DFT results

Task: estimate the PET-OMat-S (machine-learned potential) result for hexagonal Al3Cu2Tb (space group P6/mmm).
Answer: ΔE_f -0.44 eV/atom

Q: What does r²SCAN give for Ir4PdAuZn6 (space group I4/mmm) (+1% uniaxial strain along [001]) (remark: without LO-TO splitting)?
A: The highest Γ-point phonon frequency is 236 cm⁻¹.

Task: estimate the r²SCAN result for triclinic HgNa2GeTeSSe2 (space group P1).
Answer: calculated E_g (direct) 0.961 eV

Q: What does PBEsol give for triclinic Ga2MgSe3Te (space group P1) (+1.5% uniaxial strain along [010]) (remark: without LO-TO splitting)?
A: The highest Γ-point phonon frequency is 273 cm⁻¹.